* thermal ALD of RhAl on Al/Rh-terminated RhAl(110) from RhCp(CO)2, then Al(CH3)3, doses: 10 Pa for 2 s then 100 Pa for 10 s, with 5 s purges: a mean-field microkinetic model on rev-vdW-DF2 (worse than guessing on published processes) (remark: this model missed its lab check; the model has no sink for the precursor's carbon, so any that stays limits growth; no growth of RhAl, with solid C favoured; that may be false, as this functional puts deposition too far uphill; the co-reactant alone keeps depositing its own metal) net number of Al atoms deposited per unit area per cycle at 300 °C 0.00 atoms/nm², net number of Rh atoms deposited per unit area per cycle at 300 °C 0.00 atoms/nm², net number of Al atoms deposited per unit area per cycle at 400 °C 0.00 atoms/nm², net number of Rh atoms deposited per unit area per cycle at 400 °C 0.00 atoms/nm²